Formula  Case  Theory  Remark  Total electron-impact ionization cross section Q_ion(70 eV) [Å²]  Total electron-impact ionization cross section Q_ion(100 eV) [Å²]  Total electron-impact ionization cross section Q_ion(200 eV) [Å²]  Total electron-impact ionization cross section Q_ion(500 eV) [Å²]  Total electron-impact ionization cross section Q_ion(1000 eV) [Å²]
gaseous B(allyl)Me2  name: (allyl)dimethylborane  binary-encounter-Bethe (BEB) theory on G0W0 levels//ωB97X-D3(BJ)  not checked against measurements  16.7  16.1  12.5  7.26  4.37
gaseous SiH3(NiPr2)  name: (diisopropylamino)silane (DIPAS)  binary-encounter-Bethe (BEB) theory on G0W0 levels//ωB97X-D3(BJ)  not checked against measurements  24.4  23.5  18.3  10.6  6.39
gaseous InMe2(OiPr)  name: isopropoxodimethylindium  binary-encounter-Bethe (BEB) theory on G0W0 levels//ωB97X-D3(BJ)  not checked against measurements  21.9  21.5  17.3  10.3  6.33
gaseous PMe2(NEtMe)  name: (ethylmethylamino)dimethylphosphine  binary-encounter-Bethe (BEB) theory on G0W0 levels//ωB97X-D3(BJ)  not checked against measurements  21.9  21.1  16.4  9.47  5.70
gaseous CH2C≡CH  name: propargyl radical  binary-encounter-Bethe (BEB) theory on G0W0 levels//ωB97X-D3(BJ)  not checked against measurements  7.12  6.87  5.39  3.13  1.89
gaseous LaH2(OH)  name: dihydrido(hydroxo)lanthanum  binary-encounter-Bethe (BEB) theory on G0W0 levels//ωB97X-D3(BJ)  not checked against measurements  9.72  9.19  7.06  4.06  2.44
gaseous SnMe3(iPr)  name: isopropyltrimethyltin  binary-encounter-Bethe (BEB) theory on G0W0 levels//ωB97X-D3(BJ)  not checked against measurements  23.4  22.3  17.1  9.80  5.87
gaseous SnF(NH2)2  name: diamidofluorotin  binary-encounter-Bethe (BEB) theory on G0W0 levels//ωB97X-D3(BJ)  not checked against measurements  10.6  10.4  8.45  5.06  3.09
gaseous SeH(OSiMe3)  name: hydrido(trimethylsiloxo)selenium  binary-encounter-Bethe (BEB) theory on G0W0 levels//ωB97X-D3(BJ)  not checked against measurements  19.1  18.4  14.3  8.23  4.95
gaseous Al(CF3)Cl  name: chloro(trifluoromethyl)aluminium  binary-encounter-Bethe (BEB) theory on G0W0 levels//ωB97X-D3(BJ)  not checked against measurements  10.9  10.9  9.21  5.71  3.55
gaseous Ir(CO)(PF3)  name: carbonyl(trifluorophosphine)iridium  binary-encounter-Bethe (BEB) theory on G0W0 levels//ωB97X-D3(BJ)  not checked against measurements  15.9  16.0  13.6  8.45  5.25
gaseous ZnI2  name: zinc diiodide  binary-encounter-Bethe (BEB) theory on G0W0 levels//ωB97X-D3(BJ)  not checked against measurements  13.5  12.5  9.53  5.63  3.48